Simulation summary

r²SCAN run on Cr1 Fe1 Ga1 V1 (space group F-43m) finished: intraband plasma frequency = 3.70 eV, rms electron group velocity at E_F = 3.21 ×10⁵ m/s, ρλ = 12.1 ×10⁻¹⁶ Ω m², transport spin polarization P_t = 44 %
r²SCAN run on Y3CTe (space group Cmcm) finished: intraband plasma frequency = 2.15 eV, rms electron group velocity at E_F = 3.05 ×10⁵ m/s, ρλ = 33.9 ×10⁻¹⁶ Ω m², smallest intraband plasma frequency = 1.53 eV, maximum plasma frequency = 2.84 eV, figure of merit ρλ along the optimal transport axis = 19.8 ×10⁻¹⁶ Ω m²
r²SCAN run on Ba3 Ga4 Mg2 (space group C2/m) finished: intraband plasma frequency = 2.22 eV, rms electron group velocity at E_F = 3.52 ×10⁵ m/s, ρλ = 38.2 ×10⁻¹⁶ Ω m², smallest intraband plasma frequency = 1.66 eV, maximum plasma frequency = 2.56 eV, figure of merit ρλ along the optimal transport axis = 25.7 ×10⁻¹⁶ Ω m²
r²SCAN run on Sr8Ag2Si (space group Cm) finished: intraband plasma frequency = 0.71 eV, rms electron group velocity at E_F = 1.35 ×10⁵ m/s, ρλ = 147 ×10⁻¹⁶ Ω m², smallest intraband plasma frequency = 0.56 eV, maximum plasma frequency = 0.86 eV, figure of merit ρλ along the optimal transport axis = 106 ×10⁻¹⁶ Ω m²
r²SCAN run on TiMoNi14 (space group P4/mmm) finished: intraband plasma frequency = 2.60 eV, rms electron group velocity at E_F = 1.82 ×10⁵ m/s, ρλ = 17.4 ×10⁻¹⁶ Ω m², smallest intraband plasma frequency = 1.72 eV, maximum plasma frequency = 2.94 eV, figure of merit ρλ along the optimal transport axis = 14.2 ×10⁻¹⁶ Ω m²